{"formula": "AlVAsO6", "sg": "P4_2nm", "case": "for T = 600 K", "xc": "r²SCAN+U", "percentage ratio of third-order to harmonic forces under classical thermal sampling": 16, "percentage contribution of four-phonon processes to the scattering of heat-carrying phonons": 5, "wave-like tunneling share of κL in percent": 10}
{"formula": "Ba3Mg2Cu2P4", "sg": "P-3m1", "xc": "r2SCAN meta-GGA", "maximum polar-mode LO frequency ωLO [cm-1]": 368}
{"formula": "La5BiTe4", "sg": "I4/mmm", "xc": "r2SCAN meta-GGA", "phonon energy at which the cumulative resistivity at 77 K reaches 50% of its total [meV]": 9.0}
{"formula": "Ag3BiTe4", "sg": "C2/m", "xc": "r²SCAN+rVV10", "ΔHf [eV per atom]": -0.09}
{"formula": "MgZnGeO4", "sg": "P4_122", "xc": "r2SCAN meta-GGA", "average Mg vibrational frequency ωav [cm-1]": 359, "average Zn vibrational frequency ωav [cm-1]": 190, "average Ge vibrational frequency ωav [cm-1]": 285, "average O vibrational frequency ωav [cm-1]": 495}
{"formula": "LiZnN", "sg": "F-43m", "case": "at 300 K", "xc": "r2SCAN meta-GGA", "percentage ratio of third-order to harmonic forces under classical thermal sampling": 20, "percentage contribution of four-phonon processes to the scattering of heat-carrying phonons": 16, "wave-like tunneling share of κL in percent": 2}
{"formula": "AlF3", "sg": "Cmcm", "case": "electrons", "xc": "HSE06+SOC", "Seebeck coefficient at 600 K and a carrier concentration of 1e+18 cm⁻³ [uV/K]": -513, "Seebeck coefficient at 600 K and a carrier concentration of 1e+19 cm⁻³ [uV/K]": -317, "Seebeck coefficient at 600 K and a carrier concentration of 1e+20 cm⁻³ [uV/K]": -138}
{"formula": "TaFe2", "sg": "P6_3/mmc", "xc": "r2SCAN meta-GGA", "mean Ta on-site force constant [N/m]": 146, "mean Fe on-site force constant [N/m]": 198}
{"formula": "La2ScSbO7", "sg": "Imma", "case": "electrons in the conduction band", "xc": "HSE06+SOC", "Seebeck coefficient at 600 K and a carrier concentration of 1e+18 cm⁻³ [uV/K]": -508, "Seebeck coefficient at 600 K and a carrier concentration of 1e+19 cm⁻³ [uV/K]": -312, "Seebeck coefficient at 600 K and a carrier concentration of 1e+20 cm⁻³ [uV/K]": -136, "Seebeck coefficient at 600 K and a carrier concentration of 1e+21 cm⁻³ [uV/K]": -37}
{"formula": "PrRhGe3", "sg": "I4mm", "xc": "r2SCAN meta-GGA", "bulk resistivity at room temperature [μΩ·cm]": 27.0}
{"formula": "TaRuP", "sg": "Pnma", "case": "p-type transport", "xc": "HSE06+SOC", "Seebeck coefficient at 600 K and a carrier concentration of 1e+18 cm⁻³ [uV/K]": -4, "Seebeck coefficient at 600 K and a carrier concentration of 1e+19 cm⁻³ [uV/K]": -4, "Seebeck coefficient at 600 K and a carrier concentration of 1e+20 cm⁻³ [uV/K]": -4, "Seebeck coefficient at 600 K and a carrier concentration of 1e+21 cm⁻³ [uV/K]": -2}
{"formula": "alpha-TeO2", "sg": "P4_12_12", "xc": "r2SCAN meta-GGA", "explicit (electron-phonon) part of the temperature derivative of the energy gap at 300 K [meV/K]": -0.81, "constant-volume zero-point band-gap renormalisation [meV]": -413, "phonon-induced band gap shift at 300 K (fixed lattice, including zero-point motion) [meV]": -567}